First-principles data

[r2SCAN] Cl_i in a-In-Zn-O (In:Zn = 2:1), charge -1, as a chloride ion, with Cl bonded to Zn at 2.61 Å, In at 2.69 Å, In at 2.91 Å (remark: a learned potential made the glass): wavenumber of the highest harmonic normal mode of the defect in a frozen host = 218 cm⁻¹, Bader charge on that Cl atom = -0.71 e